First-principles data

Q: What does r2SCAN meta-GGA give for a neutral zinc antisite on the iron site in Zn4FeSc (F-43m) (supercell size: 24 atoms, reference: pure elements) (remark: doubtful)?
A: The E_f is 0.12 eV.

Task: estimate the r2SCAN meta-GGA result for a neutral Ni-on-Hf antisite in HfRuNiSi2 (I-4m2) (25-atom cell, from the pure elements).
Answer: E_f 2.88 eV

Task: estimate the MS-B86bl result for a neutral vacant arsenic site in a sheet of Sb3AsS6 (supercell size: 40 atoms, reference: pure elements) (remark: doubtful: it includes the strain energy of another functional's geometry).
Answer: E_f 1.36 eV

Task: estimate the r2SCAN meta-GGA result for a neutral P-on-Sb antisite (site 1 of 3) in In3Ga3PSb5 (Pmm2) (24-atom cell, from the pure elements).
Answer: E_f -0.21 eV

Q: What does DFT (PBEsol) give for a neutral titanium antisite on the hafnium site (next to 6 C) in Ti2Hf3C2N3 (R-3m) (supercell size: 40 atoms, reference: pure elements)?
A: The E_f is 0.17 eV.

Q: What does DFT (PBEsol) give for a neutral vacant tantalum site (next to 4 Mo and 4 W) in Mo3WTa4 (Pmmm) (supercell size: 32 atoms, reference: pure elements)?
A: The E_f is 4.96 eV.

Q: What does r2SCAN meta-GGA give for a neutral vacant bismuth site (site 1 of 2) in La8SiBi5 (I-4) (supercell size: 28 atoms, reference: pure elements)?
A: The E_f is 3.56 eV.

Task: estimate the r2SCAN meta-GGA result for a neutral vacant carbon site (next to 1 C) in YC2 (C2/m) (24-atom host supercell, Y-rich regime).
Answer: E_f 0.39 eV

Task: estimate the HSE06 hybrid DFT result for a neutral vacant germanium site (site 4 of 6) in Sn3Ge7Si2 (C2) (supercell size: 36 atoms, reference: pure elements) (remark: doubtful: it includes the strain energy of another functional's geometry).
Answer: E_f 1.43 eV

Q: What does r2SCAN meta-GGA give for a neutral P vacancy (next to 6 Hf and 3 Rh) in HfRhP (P31m) (27-atom cell, from the pure elements)?
A: The E_f is 4.19 eV.

Task: estimate the MACE-MPA-0 (machine-learned potential) result for a neutral vacant hafnium site (site 1 of 3) in TiHf5C2N4 (P-3m1) (supercell size: 36 atoms, reference: pure elements).
Answer: E_f 4.92 eV

Q: What does DFT (PBEsol) give for a neutral vacant oxygen site in PdCaSeO6 (P312) (supercell size: 27 atoms, reference: pure elements)?
A: The E_f is 2.38 eV.